DFT results

With r2SCAN+rVV10, we obtain for Tl₂HgSnCl₄ (space group C2/m, No. 12) a d_NN(Sn–Cl) of 2.81 angstrom, a d_NN(Tl–Cl) of 3.06 angstrom and a d_NN(Tl–Hg) of 3.31 angstrom.

Calculations on Sr₆Ag₂O (space group P2₁/c, No. 14) with r2SCAN yield a d_NN(Sr–O) of 2.58 angstrom and a d_NN(Sr–Ag) of 3.22 angstrom.

With r2SCAN+rVV10, we obtain for C₁₈H₃₀N₄O₈S₂ (space group P1̄, No. 2) a d_NN(H–O) of 0.99 angstrom, a d_NN(H–N) of 1.04 angstrom, a d_NN(C–H) of 1.09 angstrom, a d_NN(C–O) of 1.23 angstrom, a closest C–C contact distance of 1.35 angstrom and a d_NN(C–N) of 1.37 angstrom.

With r2SCAN+rVV10, we obtain for RbCuAu2S2 (space group C2/m) a d_NN(Cu–S) of 2.16 angstrom, a d_NN(Au–S) of 2.34 angstrom and a d_NN(Rb–S) of 3.37 angstrom.

With r2SCAN, we obtain for MgTeO₄ (space group Pnc2, No. 30) a d_NN(Te–O) of 1.85 angstrom and a d_NN(Mg–O) of 2.06 angstrom.

With r2SCAN, we obtain for PdPt₃In (space group Pnma, No. 62) a d_NN(Pt–In) of 2.79 angstrom, a closest Pt–Pt contact distance of 2.79 angstrom and a d_NN(Pd–Pt) of 2.80 angstrom.

Calculations on CaGa₂Al₂ (space group P4/nmm, No. 129) with r2SCAN yield a d_NN(Ga–Al) of 2.48 angstrom and a d_NN(Ca–Al) of 3.28 angstrom.

Calculations on Sr₂Pd₃AlGe₄ (space group P4̄m2, No. 115) with r2SCAN yield a d_NN(Pd–Ge) of 2.54 angstrom, a d_NN(Al–Ge) of 2.61 angstrom and a d_NN(Sr–Ge) of 3.29 angstrom.

Calculations on C₈H₆O₃W (space group P2₁/c, No. 14) with r2SCAN+rVV10 yield a d_NN(H–C) of 1.08 angstrom, a d_NN(C–O) of 1.16 angstrom and a d_NN(W–H) of 1.73 angstrom.

Calculations on LiNd4AgO8 (space group Cmmm) with r2SCAN yield a d_NN(Ag–O) of 2.00 angstrom, a d_NN(Li–O) of 2.02 angstrom and a d_NN(Nd–O) of 2.35 angstrom.

Calculations on YRh₄CuSn₂ (space group R3̄m, No. 166) with r2SCAN yield a d_NN(Rh–Cu) of 2.58 angstrom, a d_NN(Rh–Sn) of 2.66 angstrom and a d_NN(Y–Rh) of 2.85 angstrom.

With r2SCAN, we obtain for AuAlBi (space group P4/nmm, No. 129) a d_NN(Au–Al) of 2.59 angstrom and a d_NN(Au–Bi) of 3.04 angstrom.